Simulation summary

| crystal | system | method | remark | core-level Ca 2p binding-energy shift (relative to Ca on Y's site at charge -1) [eV] | initial-state part of the Ca 2p shift (relative to Ca on Y's site at charge -1) [eV] | final-state (screening) part of the Ca 2p shift (relative to Ca on Y's site at charge -1) [eV] |
|---|---|---|---|---|---|---|
| cubic Y2O3 | calcium substituting for yttrium neighboring zirconium substituting for yttrium (Ca_Y–Zr_Y), charge 0, on the Y site with 6 O at 2.28 Å and the Y site with 6 O at 2.25 to 2.33 Å, atom: Ca with 6 O at 2.35 to 2.46 Å, part of the defect | r2SCAN ΔSCF | such values missed their lab check, which had only other elements | 0.38 | 0.37 | 0.01 |